formula, space group, case, functional, "uniaxial stress (+ tensile, − compressive) [GPa]"
Cs3AgTe, P63/m, -0.5% uniaxial strain along [0001], r²SCAN-L, -0.122